DFT results

Calculations on LiFePO4 (Pnma) with HSEsol yield a theoretical E$_{gap}$ of 3.96 eV.